Calculated properties

According to r2SCAN+rVV10, B_1 on Al(111) has an energy in the hcp hollow less that in the fcc hollow of -0.335 eV.